Al4N2PAs [P3m1], Si substituting for As, 1 in 4 | OFR2 (remark: doubtful: it includes the strain energy of another functional's geometry) | energy of substitution 1.28 eV
PdTa [P4/nmm, #129], Sc substitutional on Ta (Sc(Ta)), 1 in 16 | r2SCAN+SOC (remark: doubtful: it includes the strain energy of another functional's geometry) | energy of substitution -0.81 eV